Calculated properties

Ni3CeRb2S6 (Fmmm) was studied in r²SCAN, where its mean Bader basin volume (Rb) equals 27.8 Å³, its mean Bader basin volume (Ce) equals 18.8 Å³, its mean Bader basin volume (Ni) equals 14.2 Å³ and its mean Bader basin volume (S) equals 28.1 Å³.
Co2Sc2Si (Immm) was studied in r²SCAN, where its mean Bader basin volume (Sc) equals 11.0 Å³, its mean Bader basin volume (Co) equals 17.5 Å³ and its mean Bader basin volume (Si) equals 19.3 Å³.
C16H14 (P2_1) was studied in r2SCAN+rVV10, where its mean Bader basin volume (C) equals 11.2 Å³ and its mean Bader basin volume (H) equals 6.4 Å³.
Within r2SCAN+U+rVV10, FePtCl6·6H2O (P-1) is found to have a mean Bader basin volume (Fe) of 9.7 Å³, a mean Bader basin volume (Pt) of 14.2 Å³, a mean Bader basin volume (O) of 17.4 Å³, a mean Bader basin volume (H) of 2.1 Å³ and a mean Bader basin volume (Cl) of 28.4 Å³.
Within r2SCAN+rVV10, BiSrRbBr6 (P-31c) is found to have a mean Bader basin volume (Rb) of 29.7 Å³, a mean Bader basin volume (Sr) of 19.7 Å³, a mean Bader basin volume (Bi) of 22.0 Å³ and a mean Bader basin volume (Br) of 45.0 Å³.
orthorhombic CuSrO2 was studied in r²SCAN, where its mean Bader basin volume (Sr) equals 16.4 Å³, its mean Bader basin volume (Cu) equals 12.3 Å³ and its mean Bader basin volume (O) equals 14.1 Å³.
Within r²SCAN, Cr4As3P (Pmm2) is found to have a mean Bader basin volume (Cr) of 10.8 Å³, a mean Bader basin volume (As) of 22.0 Å³ and a mean Bader basin volume (P) of 20.7 Å³.
Within r2SCAN+rVV10, SnHgK2Te4 (I-42m) is found to have a mean Bader basin volume (K) of 21.6 Å³, a mean Bader basin volume (Hg) of 27.1 Å³, a mean Bader basin volume (Sn) of 23.9 Å³ and a mean Bader basin volume (Te) of 43.9 Å³.